First-principles data

At the r2SCAN+rVV10 with HSE06 band edges level, a Tm-for-Cu substitution in Cu3Ga3Te4Se2 (No. 5) (Wyck. 4c, x/a = 0.04, y/b = 0, z/c = 0.29) (remark: further charges may be stable; 4f levels left out) shows a transition level above valence band (+2/0) of 0.74 eV and a transition level below conduction band (+2/0) of 0.57 eV.

At the r2SCAN with HSE06 band edges level, the O_{i} defect in orthorhombic perovskite PrInO3 (under the most favorable growth conditions for the defect) shows a formation energy with Fermi level at valence band top (charge +1) of 1.93 eV, a formation energy with Fermi level at valence band top (charge 0) of 2.70 eV, a formation energy with Fermi level at valence band top (charge -1) of 5.09 eV and a formation energy with Fermi level at valence band top (charge -2) of 7.27 eV.

At the r²SCAN level, the (11-20) As2 Fe1 Sc6 surface (P-62m) (top layer 2 Sc, then FeAs2) shows a work function of 3.07 eV.

At the r²SCAN level, the (0 0 1) Cr1 Pt1 Ti2 surface (P4/mmm) (top layer a half layer of Pt, then Ti) shows an outer atoms move out from slab middle (Pt) of -0.21 Å.

At the r²SCAN level, the (1 0 0) Co2 Sn1 V1 surface (Fm-3m) (top layer 2 Co, then VSn) shows a work function of 4.27 eV.

At the r²SCAN level, the (010) surface of YPdSi (Pmmn) (ending in 2 Y over Pd) shows a work function of 3.14 eV.

According to r²SCAN, a (1 0 0)-oriented surface of urusovite CuAlO(AsO4) (top layer Cu, then O) has an outer atoms move out from slab middle (Cu) of -1.08 Å.

At the HSE level, the H_{i} defect in Cu1 P10 (P-1) shows a transition level above valence band (+1/-1) of 1.14 eV and a transition level below conduction band (+1/-1) of 0.53 eV.

At the r2SCAN with HSE06 band edges level, the V_{F} defect in Ca1 F5 In1 (C2/c) (8f site at (0.24, 0.03, 0.63), most favorable growth conditions for the defect) (remark: further charges may be stable) shows a formation energy with Fermi level in mid gap of -0.32 eV.

According to HSE, the N_{O} defect in Ga1 In1 O4 Zn1 (P2/m) (chemically ordered alloy) has a transition level above valence band (0/-1) of 2.12 eV and a transition level below conduction band (0/-1) of 0.86 eV.

At the r²SCAN level, the (1 0 1) F1 Mg1 Sb1 Sr1 surface (P4/nmm) (top layer Sr, then MgF, from the bulk band edges) shows an electron affinity of 1.71 eV.

According to HSE, V on In's site in BiInO3 (Pna21) has a transition level above valence band (-1/-3) of 3.76 eV, a transition level below conduction band (-1/-3) of 0.41 eV, a transition level above valence band (-3/-4) of 4.03 eV and a transition level below conduction band (-3/-4) of 0.15 eV.

According to r²SCAN, a dilute Cu solute in SrPtIn (Pnma) (remark: it replaces Pt) has a heat of solution at saturation of 0.26 eV and a change of volume of 0.2 Å³ per solute atom.

According to r²SCAN, the (20-1) surface of Hg2Ge2AsP3 (C2) (ending in half a plane of P over Hg) has a surface energy of 0.71 J/m2.

According to r2SCAN+U, a (0 1 1)-oriented surface of jimboite (Mn3(BO3)2) (top layer O, then MnO) has an empty surface states below conduction bottom of 0.36 eV and a tensile surface stress averaged over directions of 0.3 N/m.

According to r²SCAN, B1 Hf3 N2 (Immm) has a nearest neighbours (Hf–B) of 2.30 Å and a nearest neighbours (Hf–N) of 2.30 Å.